Calculated properties

We ran PBEsol on the (100) surface plane of tetragonal PtBi2 (platinum dibismuthide) (I4/mmm, #139) (film thickness 6.8 Å) and found that its surface energy is 0.70 J/m2.
When the (001) surface plane of orthorhombic CsI3 (cesium triiodide) (Pnma, #62) (film thickness 15.1 Å) is calculated with PBE (remark: doubtful: it includes the strain energy of another functional's geometry), the surface energy is 0.07 J/m2.
When the (110) surface plane of monoclinic InTe (indium monotelluride) (C2/m, #12) (film thickness 8.3 Å) is calculated with WC (remark: doubtful: it includes the strain energy of another functional's geometry), the surface energy is 0.24 J/m2.
When the (11-20) surface plane of trigonal PtNiSi (P3m1, #156) (film thickness 7.8 Å) is calculated with r2SCAN+rVV10 (remark: doubtful: it includes the strain energy of another functional's geometry), the surface energy is 2.15 J/m2.
When the (10-10) surface of MoN (P63/mmc) (12.3 Å film) is calculated with MACE-MPA-0 (machine-learned potential), the surface energy is 1.70 J/m2.
When the (11-20) surface plane of L1₁-ordered PtCu (film thickness 6.8 Å) is calculated with PBE, the surface energy is 1.84 J/m2.
When the (11-20) surface plane of rhombohedral InAlPSb (R3m, #160) (film thickness 6.4 Å) is calculated with PBE, the surface energy is 0.38 J/m2.
We ran PET-OMAD-S (machine-learned potential) on the (11-20) surface plane of trigonal WSiC2 (P3m1, #156) (film thickness 4.6 Å) and found that its surface energy is 2.12 J/m2.
When the (11-20) surface plane of hexagonal TiClF (P63/mmc, #194) (film thickness 6.1 Å) is calculated with SevenNet-0 (machine-learned potential), the surface energy is -0.12 J/m2.
We ran PBEsol on the (010) surface of CdZnO2 (Pmn21) (6.1 Å film) and found that its surface energy is 2.10 J/m2.
When the (010) surface of Ti3MoCN (Imm2) (6.3 Å film) is calculated with PET-OMat-S (machine-learned potential), the surface energy is 1.82 J/m2.
When the (101) surface plane of tetragonal PtCuAl4 (P4/mmm, #123) (film thickness 10.1 Å) is calculated with LDA (remark: doubtful: it includes the strain energy of another functional's geometry), the surface energy is 1.38 J/m2.